First-principles data

LiBO2 (lithium metaborate) (space group P41212)
functional: PBE
formation energy: -2.4 eV per atom
lab value: LiBO2 (P21/c): formation enthalpy -1032.2 kJ/mol (298.15 K)

NaCoN (space group P4/nmm)
functional: r2SCAN
formation energy: 0.1 eV per atom

elpasolite-type K2LiFeF6 (space group Fm-3m)
functional: r²SCAN+U
formation energy: -3.0 eV per atom

CsPdF3 (space group Pm-3m)
functional: r2SCAN
formation energy: -2.1 eV per atom

Ni3O5 (space group C2/c)
functional: PBE
formation energy: -0.7 eV per atom

NbIr2B2 (space group Cc), no spin
functional: PBE
formation energy: -0.5 eV per atom

CdGeO3 (cadmium metagermanate) (space group C222)
functional: r2SCAN
formation energy: -1.5 eV per atom

SrRh4P12 (space group Im-3)
functional: PBE
formation energy: -0.7 eV per atom

ScPt2Ga (space group Pnma)
functional: r2SCAN
formation energy: -1.0 eV per atom

NaLiLu2O4 (space group C2/c)
functional: HSE06
formation energy: -2.9 eV per atom

RbAl3TeO8 (space group R-3m)
functional: r²SCAN+rVV10
formation energy: -2.4 eV per atom

Ca2HfTiO6 (space group R3)
functional: r2SCAN
formation energy: -3.5 eV per atom

K2CdZnF6 (space group Fm-3m)
functional: PBEsol
formation energy: -2.5 eV per atom

sulvanite copper niobium sulfide (space group P-43m)
functional: r²SCAN+rVV10
formation energy: -0.7 eV per atom

YSbO4 (space group P2/c)
functional: r2SCAN
formation energy: -2.6 eV per atom

NaTa2S4 (space group Pmm2)
functional: r2SCAN
formation energy: -1.4 eV per atom